DFT results

ZrCp(NMe2)3 adsorbed on hydroxylated monoclinic ZrO2(-111), with 4.5 bridging OH per nm², associative (non-dissociative) adsorption at 0.75 nm⁻² by r2SCAN+rVV10 (remark: partly dissociated, with a bond stretched by over 18%; a bond of the surface opens) => largest adsorption-induced change in Zr-C bond length 1.508 Å, largest adsorption-induced change in Zr-N bond length 0.178 Å, largest adsorption-induced change in C-N bond length 0.036 Å